Simulation summary

Compound	Space group	Method	Remark	ΔH_mix relative to LiZrSe2 (P-3m1) and LiHfSe2 (P-3m1) [meV per atom]
Li3Hf2ZrSe6	P-31m, no. 162	AM05+SOC	doubtful: it includes the strain energy of another functional's geometry	-1.336